When K single atom on defective free-standing 1H-MoS<sub>2</sub> monolayer with a four-atom vacancy (1 Mo + 3 neighbouring S) cut from the upper side (adsorbed from above, 77-atom sheet supercell) is calculated with r2SCAN+rVV10, the HOMO energy referenced to vacuum at the atom-bearing face is -4.77 eV and the bottom empty electronic level, measured from the vacuum level on the side where the atom sits is -4.34 eV.
When substitutional tin on the indium site complexed with a zinc-on-gallium antisite in IGZO in P2/m (Ga and Zn ordered in rows, charge +1, spin 1/2, on the In site with 6 O at a mean 2.19 Å, about Cs symmetry, nucleus: Sn with 6 O at 2.07 to 2.11 Å, part of the defect, 5.81 Å from the atom with the most spin) is calculated with DD-PBE0 on HSE06 geometries, the integrated spin magnetization in the atom's Voronoi volume is 0.000 electrons.